Simulation summary

## amorphous InGaZnO4 of low density (5.53 g/cm³), O atom (bonded to 2 Ga and 1 Zn at 1.79 to 1.98 Å), defect-free, quenched sample 8
HSE06 on r²SCAN geometries results
remark: such values missed their lab check; a learned potential made the glass; the sign means little, as η is near 1
¹⁷O C_Q: -4.37 MHz